Calculations on In2BP3 [#119] with TASK yield a hole mass (harmonic mean over directions) of 0.216 m_e.
With r2SCAN, we obtain for Mg3STe2 [#44] a hole mass (harmonic mean over directions) of 0.707 m_e.